Simulation summary

compound & symmetry & case & functional & remark & V-N bond length (most elongated bond of this type) under a shear strain of 0% [Å] & V-N bond length (most elongated bond of this type) under a shear strain of 1.4% [Å] & V-N bond length (most elongated bond of this type) under a shear strain of 3.5% [Å] & V-N bond length (most elongated bond of this type) under a shear strain of 7% [Å] & V-N bond length (most elongated bond of this type) under a shear strain of 10.5% [Å] & V-N bond length (most elongated bond of this type) under a shear strain of 14% [Å] \\
\hline
VN & Fm-3m & pure shear stress on the (110) plane in the [1-10] direction & DFT (r2SCAN) & in r2SCAN the structure is unstable, or nearly so, even before it's strained; run without spin, though a magnetic state lies lower at the highest stress & 2.050 & 2.064 & 2.088 & 2.132 & 2.181 & 2.235 \\